Simulation summary

Task: estimate the PBEsol ΔSCF on r2SCAN+rVV10 geometries result for a surface Co atom (bonded to 9 Co, and to 2 C of the adsorbate; 0.1 Å above the adsorbate-free surface's top heavy atom) beside intact adsorbed aniline on clean Co(0001) surface (surface concentration Γ = 1.19 nm⁻²) (remark: its lab check passed, but had no case like this; its calibration, in a metal, may not carry over; about the mean of a spin-split line).
Answer: Co 2p3/2 BE (vs. EF, one-point calibration to experiment) 778.21 eV